Calculated properties

According to DFT (r2SCAN), tau-boride Sc2Ni21B6 has a formation energy of -0.4 eV/atom.
According to r2SCAN+U, Zn7Ni8SnO16 (space group R-3m, no. 166) has a magnetic moment of 0.0 μB/atom.